Simulation summary

[r2SCAN+rVV10] Y,Sc-codoped t-Hf₀.₅Zr₀.₅O₂ (P42/nmc) with 6.25% Y and 6.25% Sc on the cation sublattice and 3.12% of O sites vacant for charge compensation, 0 GPa, Hf₁₄Zr₁₄Y₂Sc₂O₆₂ quasirandom supercell, single configuration: crystal volume per cation-sublattice site = 33.25 Å³